Computed values

We ran PBE+U on cesium hexafluorovanadate(V) (space group P42/mcm, No. 132) and found that its lattice constant a is 5.574 Å and its lattice constant c is 10.60 Å.